Simulation summary

| Compound | Space group | Case | Theory | Remark | Magnetic moment [μB/atom] |
|---|---|---|---|---|---|
| PuAl3 | R-3m | +3.6% uniaxial strain along [11-20] | r²SCAN | not the ground state | 1.31 |
| Fe6Cu3PdNi2 | P4/mmm | -1.5% biaxial strain in the (001) plane | HISS | - | 1.68 |